First-principles data

hydroxylated m-ZrO2(-111) slab with 4.5 bridge-bonded OH per nm² of surface, Si atom (bonded to 2 H and 2 N, and to O of the surface) of intact adsorbed SiH2(NHtBu)2, coverage 0.75 × 10¹⁴ cm⁻²
functional: PBEsol ΔSCF on r2SCAN+rVV10 geometries
remark: not checked against measurements; a bond of the surface opens
core-level Si 2p3/2 binding-energy shift (relative to Si bonded to 2 H and 2 N in gaseous SiH2(NHtBu)2): -0.44 eV

a-InGaZnO (In:Ga:Zn = 2:1:3), O atom (neighbours Zn at 1.92 Å (which has 4 O), Ga at 2.07 Å (5 O), Zn at 2.24 Å (5 O), In at 2.30 Å (5 O), In at 2.34 Å (5 O); 2.88 Å from the defect) at an O vacancy (charge +2; the missing O was bonded to 3 In and 1 Zn; nearest metals In at 2.3 Å, In at 2.3 Å, In at 2.4 Å, Zn at 2.8 Å and Zn at 3.3 Å)
functional: r2SCAN with a full core hole
remark: such values missed their lab check; a learned potential made the glass
shift of the onset of the O K-edge absorption (relative to the same atom without the defect): -0.01 eV
shift of the centroid of the O K-edge absorption (relative to the same atom without the defect): 0.12 eV